Simulation summary

gas-phase reaction Ni(acac)2 + H2 → NiH(acac) + Hacac, acac: acetylacetonato | CCSD(T)//PBE0-D3(BJ) (remark: not checked against measurements; the saddle lies below the separated products; a ground state's spin is unsure; the products need a change of spin; oxidative addition wasn't searched) | activation enthalpy at 298 K (one step, from separated reactants) 125.4 kJ/mol
the gas-phase reaction PdCp(allyl) + H2 → Pd(allyl)H + CpH | PBE0-D3(BJ) (remark: not checked against measurements; the saddle lies below the separated products; oxidative addition wasn't searched) | activation enthalpy at 298 K (one step, from separated reactants) 83.6 kJ/mol | activation entropy at 298 K and 1 bar (one step, from separated reactants) -114 J/(mol K)
gas-phase reaction Ge2H6 → GeH(GeH3) + H2 | PBE0-D3(BJ) (remark: the same calculation in ωB97M-V missed its lab check) | activation enthalpy at 298 K (one step) 181.0 kJ/mol | activation entropy at 298 K and 1 bar (one step) 22 J/(mol K)
gas-phase reaction Mo(NEt2)4 → MoH(NEt2)3 + EtN=CHMe | ωB97M(2)//PBE0-D3(BJ) (remark: not checked against measurements; the saddle lies below the separated products; the products need a change of spin) | activation enthalpy at 298 K (one step) 101.9 kJ/mol
the gas-phase reaction MoMe6 + H2O → MoMe5(OH) + CH4 | CCSD(T)//PBE0-D3(BJ) (remark: not checked against measurements; the barrier from the reactants' complex may be much higher) | activation enthalpy at 298 K (one step, from separated reactants) 56.4 kJ/mol
the gas-phase reaction Ge(OEt)4 + H2S → Ge(OEt)3(SH) + EtOH | CCSD(T)//PBE0-D3(BJ) (remark: not checked against measurements; the barrier from the reactants' complex may be much higher) | activation enthalpy at 298 K (one step, from separated reactants) 79.4 kJ/mol
the gas-phase reaction Si(OCH3)3(CH2CH2CH3) + Si(OH)(NH2)3 → Si(NH2)3(OSi(OCH3)2(CH2CH2CH3)) + CH3OH, second reactant: a molecular model of a silanol on nitride; surface modeled: silicon nitride | ωB97M-V//ωB97X-D3(BJ) (remark: not checked against measurements) | activation enthalpy at 298 K (from separated reactants, singlet path) 68.4 kJ/mol
gas-phase reaction Ga(OEt)3 + H2O → Ga(OH)(OEt)2 + EtOH | ωB97M(2)//PBE0-D3(BJ) (remark: not checked against measurements; the saddle lies below the separated products; the reactants first form a complex; the barrier from the reactants' complex may be much higher) | activation enthalpy at 298 K (one step, from separated reactants) -33.0 kJ/mol